Calculated properties

crystal, space group, case, theory, result
AgIn2NaS4, No. 166, -, r²SCAN+rVV10, average volume per atom 20.1 Å³ per atom
GeHfRu, No. 189, -, GGA-PBE, net magnetic moment μ 0.00 μB per atom
perovskite-type NbO3Rb, No. 38, -, HSE, computed minimum direct energy gap 4.66 eV
Se2TlY, No. 166, -, r²SCAN, E_form -1.62 eV/atom
Bi3CoNi2Sc3, No. 44, -, r²SCAN, average volume per atom 20.1 Å³ per atom
GaSi2As, I-42d, -, r²SCAN+rVV10, energy above the convex hull of competing phases 223 meV atom⁻¹
BaCuS2ScTe, No. 63, -, r²SCAN, E_form -1.64 eV/atom
ordered Ba0.5Sr0.5S2, No. 125, -, r²SCAN, shear elastic modulus 26.1 GPa; Young's modulus (Y) 66 GPa
CdO3Zr, No. 62, -, r²SCAN, E_form -2.71 eV/atom
Cl9Fe2K3, No. 8, -, r²SCAN+U+rVV10, average volume per atom 24.6 Å³ per atom
GdGe2Pt2, No. 12, -, r²SCAN, shear elastic modulus 29 GPa; Young's modulus (Y) 81 GPa
LiPd2Ta, No. 12, no spin, r²SCAN, shear elastic modulus 48 GPa; Young's modulus (Y) 126 GPa